{"formula": "ordered Hf0.5Zr0.5B2", "sg": "Pmmm, #47", "xc": "r2SCAN meta-GGA", "formation energy per atom [eV per atom]": -1.1}
{"formula": "La2Pd5Cu5", "sg": "Cmmm, #65", "case": "(201) surface plane", "xc": "r2SCAN meta-GGA", "surface energy per unit area [J m⁻²]": 1.5}
{"formula": "Cu2BeGeTe4", "sg": "I-42m, #121", "xc": "r2SCAN meta-GGA", "ρ [g cm⁻³]": 5.81, "energy above the lowest-energy combination of other phases [meV atom⁻¹]": 31, "cohesive energy (E_coh) [eV per atom]": 3.25}
{"formula": "CuHg2AlS4", "sg": "I-4", "xc": "r2SCAN+rVV10", "ρ [g cm⁻³]": 5.99, "energy above the lowest-energy combination of other phases [meV atom⁻¹]": 19, "cohesive energy (E_coh) [eV per atom]": 3.28}
{"formula": "Ba2AgCd", "sg": "Amm2, #38", "case": "V_Ba^×", "xc": "r2SCAN meta-GGA", "ΔM_tot per vacancy [Bohr magnetons]": 0.27}
{"formula": "LiBi3Si2O9", "sg": "P21/c, #14", "xc": "r2SCAN meta-GGA", "ρ [g cm⁻³]": 6.30, "energy above the lowest-energy combination of other phases [meV atom⁻¹]": 71, "cohesive energy (E_coh) [eV per atom]": 4.96}
{"formula": "Na2Au", "sg": "I4/mcm", "case": "(110) surface", "xc": "r2SCAN meta-GGA", "surface energy per unit area [J m⁻²]": 0.4}
{"formula": "Zr4Fe2N", "sg": "Fd-3m, #227", "case": "(110) surface plane", "xc": "r2SCAN meta-GGA", "surface energy per unit area [J m⁻²]": 2.1}
{"formula": "Sc2ZrAg", "sg": "Fm-3m, #225", "xc": "r2SCAN meta-GGA", "net spin moment [μ_B/atom]": 0.8}
{"formula": "Ti4Ga2AlGe5", "sg": "I-4m2, #119", "xc": "DFT (PBEsol)", "formation energy per atom [eV per atom]": -0.5}
{"formula": "Pb3CdNb2O9", "sg": "Cm", "xc": "r2SCAN meta-GGA", "ρ [g cm⁻³]": 8.02, "energy above the lowest-energy combination of other phases [meV atom⁻¹]": 22, "cohesive energy (E_coh) [eV per atom]": 5.25}
{"formula": "LiCu2S2", "sg": "P-3m1, #164", "xc": "r2SCAN meta-GGA", "formation energy per atom [eV per atom]": -0.6}
{"formula": "zincblende InP", "sg": "F-43m, #216", "xc": "DD-r2SCANH with spin-orbit coupling", "calculated E_g [eV]": 1.5, "observed": "band gap = 1.35 eV (cubic (-43m))"}
{"formula": "BaCuSiTe3", "sg": "Pc, #7", "xc": "r2SCAN meta-GGA", "net spin moment [μ_B/atom]": 0.0}
{"formula": "ordered ErGa0.5Al1.5", "sg": "R-3m, #166", "case": "(01-12) surface plane", "xc": "r2SCAN meta-GGA", "surface energy per unit area [J m⁻²]": 1.5}
{"formula": "Ga2GeO5", "sg": "Pnnm, #58", "xc": "a fit to the RPA's screening (on r2SCAN's bands)", "screening parameter [Å⁻¹]": 1.38}
{"formula": "Er2FeIr3", "sg": "P63/mmc", "xc": "r2SCAN meta-GGA", "formation energy per atom [eV per atom]": -0.8}
{"formula": "ordered MgSiAs1.5P0.5", "sg": "C2, #5", "xc": "HSE06 hybrid DFT", "calculated minimum direct band gap [eV]": 1.83}
{"formula": "ZnMnO3", "sg": "R3c, #161", "xc": "r2SCAN meta-GGA", "net spin moment [μ_B/atom]": 0.0}
{"formula": "GaAl3Sb4", "sg": "P-43m", "xc": "r2SCAN meta-GGA", "net spin moment [μ_B/atom]": 0.0}
{"formula": "Al8Ge", "sg": "I4/mmm, #139", "xc": "r2SCAN meta-GGA", "net spin moment [μ_B/atom]": 0.0}
{"formula": "malayaite (CaSnSiO5)", "xc": "HSE06 hybrid DFT", "calculated E_g [eV]": 5.3}
{"formula": "β-Ga2O3", "sg": "C2/m", "xc": "HSE06 hybrid DFT", "remark": "or more", "smallest HSE06-calculated vertical energy difference between the electron band and the next band near the CB edge [eV]": 3}
{"formula": "Na3Fe4CrO9", "sg": "C2/c, #15", "case": "(010) surface plane", "xc": "r2SCAN+rVV10", "ionization potential (IP) [eV]": 3.9}
{"formula": "Rb3KCdCl6", "sg": "R-3c, #167", "xc": "r2SCAN+rVV10", "net spin moment [μ_B/atom]": 0.0}
{"formula": "Cu2ZnSiTe4", "sg": "I-4, #82", "xc": "an optimally tuned hybrid (PBE-based, with a spin-orbit correction)", "calculated E_g^dir − E_g (optimally tuned hybrid) [eV]": 0.20}
{"formula": "Al5Sb3Te3", "sg": "Pmm2", "xc": "r2SCAN+rVV10", "ρ [g cm⁻³]": 4.36, "energy above the lowest-energy combination of other phases [meV atom⁻¹]": 7, "cohesive energy (E_coh) [eV per atom]": 3.51}
{"formula": "MnGa2S4", "sg": "I-4, #82", "case": "gap: HSE06, wavelength: 589, thickness: 500", "xc": "r2SCAN with independent particles and HSE06's gap, at long wavelengths", "zero-frequency IPA refractive index n(0)": 2.29, "long-wavelength birefringence in the independent-particle approximation": 0.019}
{"formula": "CuCd2GaS4", "sg": "I-42m, #121", "case": "elements: metals", "xc": "r2SCAN meta-GGA", "lowest formation energy of an A_B + B_A antisite defect pair [eV]": 0.16}
{"formula": "LiMg6ScO8", "sg": "P4/mmm, #123", "xc": "r2SCAN meta-GGA", "lowest formation energy of an A_B + B_A antisite defect pair [eV]": -0.02}
{"formula": "Lu17Al6TcO36", "sg": "P1, #1", "case": "(001) surface plane", "xc": "r2SCAN meta-GGA", "surface energy per unit area [J m⁻²]": 1.5}
{"formula": "Hf3Te", "sg": "I-4, #82", "xc": "r2SCAN meta-GGA", "ρ [g cm⁻³]": 12.55, "energy above the lowest-energy combination of other phases [meV atom⁻¹]": 38, "cohesive energy (E_coh) [eV per atom]": 5.79, "electronic density of states at the Fermi level N(E_F) [per eV per atom]": 0.58}